First-principles data

[r2SCAN meta-GGA] wurtzite AlN with 16.7% Zn and 16.7% Hf on the cation sublattice, (0001) thin film under +3% biaxial strain, one quasirandom Al32Zn8Hf8N48 supercell (remark: the same calculation in r2SCAN+rVV10 missed its lab check): ε∞ (E ⊥ c) = 5.09, ε∞ parallel to c = 5.32
[r²SCAN+rVV10] wurtzite GaN with Be on 8.33% of the cation sites and Si on 8.33% of the cation sites, stress-free, one quasi-random Ga40Be4Si4N48 cell (remark: this method missed its lab check): ε∞ (E ⊥ c) = 5.22, ε∞ parallel to c = 5.40
[r²SCAN+rVV10] Lu-doped wurtzite AlN with Lu on 8.33% of cation sites, (0001) thin film under +3% biaxial strain, one quasirandom Al44Lu4N48 supercell (remark: this method missed its lab check): ε∞ (E ⊥ c) = 4.49, ε∞ parallel to c = 4.65
[r2SCAN meta-GGA] In-doped wurtzite AlN with In on 8.33% of cation sites, (0001) thin film under +2% biaxial strain, one quasirandom Al44In4N48 supercell (remark: the same calculation in r2SCAN+rVV10 missed its lab check): ε∞ (E ⊥ c) = 4.44, ε∞ parallel to c = 4.58
[DFT-LDA] wurtzite GaN with 8.33% Mg and 8.33% Ge on the cation sublattice, zero stress, one Ga40Mg4Ge4N48 special quasirandom structure (SQS) (remark: the same calculation in r2SCAN+rVV10 missed its lab check): ε∞ (E ⊥ c) = 5.64, ε∞ parallel to c = 5.82
[r2SCAN meta-GGA] wurtzite Al0.75Sc0.25N:Hf with 6.25% cation-site substitution and 2.08% of cation sites vacant for charge compensation, zero stress, one Al32Sc12Hf3N48 special quasirandom structure (SQS) (remark: the same calculation in r2SCAN+rVV10 missed its lab check): ε∞ (E ⊥ c) = 4.96, ε∞ parallel to c = 5.26
[DFT-LDA] Lu-doped wurtzite Ga0.75Sc0.25N with Lu on 16.7% of cation sites, zero stress, one Ga28Sc12Lu8N48 special quasirandom structure (SQS) (remark: the same calculation in r2SCAN+rVV10 missed its lab check): ε∞ (E ⊥ c) = 6.31, ε∞ parallel to c = 6.52
[GGA-PBEsol] Ca-doped wurtzite ZnO with Ca on 41.7% of cation sites, zero stress, one Zn28Ca20O48 special quasirandom structure (SQS) (remark: the same calculation in r2SCAN+rVV10 missed its lab check): ε∞ (E ⊥ c) = 4.11, ε∞ parallel to c = 4.11
[DFT-LDA] wurtzite GaN with Ca on 8.33% of the cation sites and Zr on 8.33% of the cation sites, stress-free, one quasi-random Ga40Ca4Zr4N48 cell (remark: the same calculation in r2SCAN+rVV10 missed its lab check): ε∞ (E ⊥ c) = 6.11, ε∞ parallel to c = 6.30
[r2SCAN meta-GGA] La-doped wurtzite AlN with La on 4.17% of cation sites, zero stress, one Al46La2N48 special quasirandom structure (SQS) (remark: the same calculation in r2SCAN+rVV10 missed its lab check): ε∞ (E ⊥ c) = 4.42, ε∞ parallel to c = 4.59
[r2SCAN meta-GGA] Lu-doped wurtzite GaN with Lu on 33.3% of cation sites, zero stress, one Ga32Lu16N48 special quasirandom structure (SQS) (remark: the same calculation in r2SCAN+rVV10 missed its lab check): ε∞ (E ⊥ c) = 5.79, ε∞ parallel to c = 5.93
[GGA-PBEsol] In-doped wurtzite GaN with In on 33.3% of cation sites, (0001) thin film under 0% biaxial strain, one quasirandom Ga32In16N48 supercell (remark: the same calculation in r2SCAN+rVV10 missed its lab check): ε∞ (E ⊥ c) = 6.88, ε∞ parallel to c = 7.10